Computed values

## V5Cr4Ni in P4/mmm
HSE06 results
remark: doubtful: it includes the strain energy of another functional's geometry
E_f: 0.31 eV per atom

## V12RuGe3 in Pmmm, neutral vanadium antisite on the Ge site (site 1 of 2), 32-atom cell
LDA results
N(E) within ~0.4 eV of EF: 0.988 states/eV per atom

## BaSrBi4S12 in C2/m
r²SCAN results
remark: doubtful
harmonic mean of the directional hole effective masses: 2.440 m_0

## Ta3Al2 in P4/mbm, (100) surface, 17.3 Å film
WC results
work function φ: 4.36 eV

## Co2Pd3 in R-3m, (10-11) surface, 9.2 Å film
SevenNet-l3i5 (machine-learned potential) results
surface energy σ: 1.35 J m-2

## HfVS2Se2 in Cm
r2SCAN+D3(BJ)-ATM results
E_f: -1.29 eV per atom

## Cu2ZnSiS4 in Pmn21, Ta substituting for Cu, 12.5% Ta
r2SCAN+D3(BJ) results
net spin magnetic moment per cell: 1.982 μ_B
largest atomic spin magnetic moment: 0.802 μ_B

## Nb2WMo2S10, substitutional Re impurity at the Mo site (site 2 of 2) in a sheet, 1 in 4
rev-vdW-DF2 results
calculated maximum bandgap in the neighbourhood of the Fermi energy: 1.081 eV
calculated ε(lowest unoccupied) − ε(highest occupied): 0.000 eV